DFT results

Formula & Symmetry & Functional & Result \\
\hline
Ba$_{3}$PbS$_{4}$ & #123 & HSE06 & calculated band gap E$_{g}$ 2.12 eV \\
Pb$_{5}$GeSe$_{3}$S$_{3}$ & #123 & PBEsol & heat of formation -0.47 eV/atom \\